Calculated properties

Formula, System, Theory, Remark, Valence band edge Ev relative to the vacuum above the top surface [eV], "EC − E_vac,top [eV]"
5-layer stack of InSe in AbbA CaaC AbbA CaaC AbbA stacking, "bottom-up stacking notation, uppercase anions", rev-vdW-DF2, not checked against measurements, -5.588, -5.066
an antiparallel bilayer of GaS on H-MoTe2 in AbA BaaB stacking, "sites lettered from the bottom, anions in capitals, strained to a common lattice", LDA, not checked against measurements, -5.198, -4.015